Calculated properties

| Formula | System | Functional | Remark | Interatomic separation r(Br-Ge) for the 4 Ge atoms closest to Br [Å] |
|---|---|---|---|---|
| Ge | substitutional bromine (Br_Ge), charge +1 | PBEsol | rough, as its electronic state depends on the k-points | 2.76 |